DFT (LDA) gives a sheet of HfSnS3Se [Cm] (1 layer) a cleavage energy of 0.18 J/m^2. MACE-MPA-0+D3(BJ) (machine-learned potential) gives a sheet of ScSbSe2Te [R3m] (2 layers) a cleavage energy of 0.57 J/m^2.